Calculations on Ba2In2Bi3 in Cmcm with r²SCAN yield an rms Fermi velocity of 4.37 10⁵ m/s, a plasma frequency along the a axis of 2.55 eV, an ωp (E ∥ b) of 1.74 eV and a plasma frequency for light polarized along c of 2.77 eV. With r²SCAN, we obtain for LiPtPb4 in I4/mcm an rms Fermi velocity of 7.70 10⁵ m/s, a plasma frequency along the a axis of 3.84 eV, an ωp (E ∥ b) of 3.84 eV and a plasma frequency for light polarized along c of 5.98 eV.